Simulation summary

Within r²SCAN+U+rVV10, LiTl3Mn2Cl8 (P-3m1) is found to have a maximum integrated spin magnetization within an atomic sphere of 4.27 Bohr magnetons.